Calculated properties

| formula | symmetry | functional | excess of the least direct gap over the band gap by DD-r2SCANH [eV] |
|---|---|---|---|
| Hg₂K₁₂AsTe₅ | R-3m, #166 | DD-r2SCANH with spin-orbit coupling | 0.03 |
| AlZn₂CuSe₄ | I-42m, #121 | DD-r2SCANH with spin-orbit coupling | 0.00 |
| chalcopyrite ZnSiAs2 | I-42d | DD-r2SCANH with spin-orbit coupling | 0.00 |
| ordered K₀.₅Na₀.₅Si | I4₁/acd, #142 | DD-r2SCANH | 0.26 |